First-principles data

PBE+D3(BJ) gives orthorhombic NbSe4W [Pmn21] a cell length a of 3.309 Å, a b-axis lattice constant of 6.090 Å, a lattice parameter c of 12.21 Å, a theoretical density of 8.000 g cm⁻³, an avg. NN distance rNN of 2.565 Å and a mean interlayer d-spacing of 6.104 Å.

DFT-r2SCAN gives rhombohedral C3W2Zr2 [R3m] a cell length a of 3.166 Å and a lattice parameter c of 30.69 Å.

DFT-PBEsol predicts that a sheet of GaIn5S6 has a cell length a of 6.578 Å and a thickness t measured between outermost atomic centres of 5.061 Å.

PBE+D3(BJ) predicts that Se(Te) in hexagonal S2Te2VW [P-6m2] (1/8 substitution) has a cell length a of 3.259 Å, a lattice parameter c of 13.02 Å, a mean dopant–neighbour distance over the 3 closest atoms of 2.446 Å and a change in cell volume per atom of -0.975 %.

r2SCAN+rVV10 predicts that Co substituting for Ni in NiTeSe [P3m1] (1 in 9) has a cell length a of 3.706 Å, a lattice parameter c of 5.068 Å, a mean dopant–neighbour distance over the 6 closest atoms of 2.447 Å and a change in cell volume per atom of 0.069 %.

DFT-PBEsol predicts that Ga substituting for Ge (4-fold site) in SnGe2N4 [R3m] (1 in 8) has a cell length a of 6.022 Å, a lattice parameter c of 14.88 Å, a mean dopant–neighbour distance over the 4 closest atoms of 2.004 Å and a change in cell volume per atom of 0.549 %.

DFT-PBE predicts that trigonal AsGa2P [P3m1] has a cell length a of 3.964 Å, a lattice parameter c of 6.535 Å, a theoretical density of 4.582 g cm⁻³, an avg. NN distance rNN of 2.414 Å and an average nearest-neighbor distance around Ga (CN = 4) of 2.436 Å.

DFT-PBEsol gives hcp yttrium [P63/mmc] a cell length a of 3.595 Å, a lattice parameter c of 5.578 Å, a theoretical density of 4.729 g cm⁻³, an avg. NN distance rNN of 3.476 Å and an average nearest-neighbor distance around Y (CN = 12) of 3.536 Å. When Y (P63/mmc) is measured, a = 3.648, c = 5.732 Å (α-Y, Mg type) and the density is 4.5 g/cm³ (α, 300 K).

DFT-PBEsol gives a sheet of Al2Ga2SSeTe2 a cell length a of 3.871 Å, a b-axis lattice constant of 6.658 Å, an avg. NN distance rNN of 2.457 Å, a thickness t measured between outermost atomic centres of 5.166 Å, an average nearest-neighbor distance around Ga (CN = 4) of 2.546 Å and an average nearest-neighbor distance around Al (CN = 4) of 2.509 Å.

DFT-PBE gives hexagonal La3Y [P63/mmc] a cell length a of 7.505 Å, a lattice parameter c of 5.998 Å, a theoretical density of 5.739 g cm⁻³, an avg. NN distance rNN of 3.689 Å and a minimum interatomic distance of 3.689 Å.

DFT-PBEsol gives PdNi3 [Pmmm] a cell length a of 2.577 Å, a b-axis lattice constant of 3.485 Å, a lattice parameter c of 5.136 Å, a theoretical density of 10.17 g cm⁻³, an avg. NN distance rNN of 2.456 Å and a minimum interatomic distance of 2.393 Å.

DFT-PBE gives Li(Au) (site 2 of 3) in trigonal AuCuSn2 [P3m1] (x_Li = 11.1%) a cell length a of 4.293 Å, a lattice parameter c of 16.07 Å, a mean dopant–neighbour distance over the 8 closest atoms of 2.828 Å and a change in cell volume per atom of -0.631 %.

DFT-PBEsol predicts that AuCu3 [P-6m2] has a cell length a of 2.681 Å and a lattice parameter c of 8.414 Å.

DFT-PBE gives monoclinic Hg3SeTe4Zn2 [Cm] a cell length a of 23.45 Å, a b-axis lattice constant of 4.493 Å, a lattice parameter c of 6.398 Å, a theoretical density of 6.766 g cm⁻³, an avg. NN distance rNN of 2.688 Å and a β angle of the conventional unit cell of 105.8 degrees.

DFT-PBEsol predicts that monoclinic NiSi4Ta3 [Pm] has a cell length a of 4.892 Å, a b-axis lattice constant of 3.741 Å, a lattice parameter c of 6.387 Å and a β angle of the conventional unit cell of 100.2 degrees.

DFT-PBE predicts that a (11-20) film of CoFe (roughly 9 angstroms thick) (remark: doubtful) has a cell length a of 3.921 Å and a b-axis lattice constant of 4.256 Å.